r²SCAN+rVV10//rev-vdW-DF2 run on N–Si bond scission of SiN* to N* + Si* over Mo(321) (remark: the same calculation in rev-vdW-DF2 missed its lab check; the barrier may be too low, as DFT didn't follow the whole path) finished: activation barrier from the adsorbed reactant = 0.44 eV
r²SCAN+rVV10//rev-vdW-DF2 run on elementary step Ru(cyclo[CH2CHCHCHCHCH])(ads) → Ru(ads) + cyclo[CH2CHCHCHCHCH](ads) on the Ru(10-15) surface (remark: the same calculation in rev-vdW-DF2 missed its lab check; DFT didn't follow the whole path) finished: activation barrier from the adsorbed reactant = 1.23 eV